Computed values

a free-standing (100) film of 6 cation layers cut from antipolar orthorhombic (Pbca) ZrO2, indexed on a 10.1 × 5.3 × 5.1 Å cell, with 1 × (O replaced by 2 Cl) on each face per 27 Å² cell by one-shot HSE06 on r2SCAN+rVV10 orbitals and geometries (remark: not checked against measurements; the k-mesh can miss a band edge) => electron affinity (from the bulk band edge, mean of both faces) 4.21 eV
bare TiN(100), reaction [C4H7O]* + RuCp2 → C5H5* + [C4H7O]Ru(C5H5)* (RuCp2 = bis(cyclopentadienyl)ruthenium) at a full inhibitor layer of butanal (bound by butanal → C4H7O* + ½ H2; 5.6 per nm²), 1.78 nm² cell by optB88-vdW//r2SCAN+rVV10 (remark: not checked against measurements; from a constrained structure, not a true saddle) => transition-state energy (relative to the separated reactants) 4.97 eV, activation barrier (from the adsorbed state) 5.74 eV
amorphous In-Ga oxide (In:Ga = 1:2), Ga atom (bonded to 5 O; to 4 O without the defect; 3.44 Å from the defect) at an O vacancy holding one H (charge +1; as H on metal; the missing O was bonded to 2 In and 2 Ga; nearest metals Ga at 1.8 Å, Ga at 2.2 Å, In at 2.3 Å, In at 2.7 Å and Ga at 3.5 Å) by r²SCAN (remark: such values missed their lab check; a learned potential made the glass; includes a lasting rearrangement of the glass) => quadrupole coupling C_Q of ⁷¹Ga -18.5 MHz, field-gradient asymmetry η 0.42
SiH₄ adsorbed at the bare (110) facet of GaAs, coverage 0.74 per nm², intact by r2SCAN+rVV10 => shortest bond from adsorbate H to surface Ga 2.10 Å, largest change in Si-H bond length on adsorption 0.028 Å
Ga(C₆H₁₅N)Br₃ (solid, SMILES for C₆H₁₅N: CCN(CC)CC), molecular crystal, space group Pna21, 4 formula units per primitive cell, hypothetical packing copied from the Al analogue, an ordered model of a disordered crystal by rev-vdW-DF2 (remark: this method missed its lab check on differences between like compounds; this functional's sublimation energies depend on the pseudopotentials) => static sublimation energy (no vibrations) 117.6 kJ/mol, sublimation enthalpy at 298 K (estimated as the static energy minus 2RT) 112.7 kJ/mol, energy to separate the crystal into unrelaxed molecules 121.3 kJ/mol, energy change of a free molecule on relaxing from its shape in the crystal -3.7 kJ/mol
vapor-phase ligand metathesis of WF₆ with BCl₃ giving WClF₅ and BCl₂F by ωB97X-D3(BJ) => transition-state entropy at 298 K and 1 bar (relative to the separated reactants, singlet path, step 1 of 2) -143.7 J/(mol K), zero-point contribution to the transition-state enthalpy (relative to the separated reactants, singlet path, step 1 of 2) 1.8 kJ/mol
GeH₄ on clean CoSi₂(111) with a Si-Co-Si trilayer termination, coverage 0.91 per nm², reacted: split into GeH2 (on Co and Si) and 2 × H (on Si), 2 Ge-H bonds opened by r2SCAN+rVV10 (remark: not checked against measurements; other products may be lower) => reactive adsorption energy from the gas (negative if exothermic) -1.32 eV
the reaction CH2CHC* → CHCHC* + H* on Ir(111) by RPBE//rev-vdW-DF2 => activation barrier from the adsorbed reactant 0.80 eV
OOH(ads) on Pt(111) by r2SCAN+rVV10//rev-vdW-DF2 (remark: the same calculation in rev-vdW-DF2 missed its lab check; some starts fell apart, so it may be short-lived) => formation energy (against H2O(g) and H2(g)) 3.59 eV
Al6/W(110), unreacted with the surface by r2SCAN+rVV10 (remark: this method missed its lab check) => energy of the heaped or upright form less the flat-lying form 1.18 eV
one Na atom on free-standing pristine graphene by rev-vdW-DF2 on r2SCAN+rVV10 geometries (remark: the same calculation in r2SCAN+rVV10 missed its lab check; may not be converged) => binding energy (at its deepest site, against the free atom, positive if bound) 0.71 eV, energy relative to the free atom (at the transition state for passing through) 11.91 eV
2nd intermediate of In-As scission in InAs wet etching (etchant HCl, water solvent, cluster model In(OH)₂(H₂O)-AsH₂), 3 further explicit waters, etchant at 1 mol/L, its parts already together, a path on which the metal first binds the new group; at this point: with the bond whole and a new group other than water on the metal by B3LYP-D4/C-PCM => In-As distance (bond to the leaving group) 2.797 Å, In-Cl distance (new bond) 2.448 Å, angle between the new bond and the bond to the leaving group 96 degrees
one In atom dissolved in the fluorosilicate dielectric (SiOF) with 7% F, charge +1, mean over cells' lowest sites by r²SCAN (remark: the glass is a bond-switching model) => Bader charge of In 0.95 e, net spin moment 0 μB
a-InGaZnO₄, one H2O molecule, at one cell's bottleneck, centred 1.65 Å from the nearest atom of the undisturbed glass, closest contact H to O 1.35 Å by PBE0-D3(BJ) on r2SCAN+rVV10 geometries (remark: not checked against measurements; a learned potential made the glass; bonds of the glass change; for the intact gas, which may also react with the glass; the gas reacts beyond the saddle) => barrier to permeation (highest point of the easiest path through the glass, relative to the free gas) 2.73 eV, barrier to diffusion (highest point of the easiest path through the glass, relative to the lowest site) 2.99 eV
gas-phase dissociation SeEt2 → SeEt + C2H5 by PBE0-D3(BJ)//ωB97X-D3(BJ) (remark: not checked against measurements) => bond dissociation energy at 0 K 2.53 eV
gas-phase dissociative ionization e⁻ + Si(NMe2)(OH) → Si(OH)⁺ + NMe2 + 2 e⁻ by B2GP-PLYP-D3(BJ)//ωB97X-D3(BJ) (remark: not checked against measurements) => thermochemical threshold energy at 0 K 10.60 eV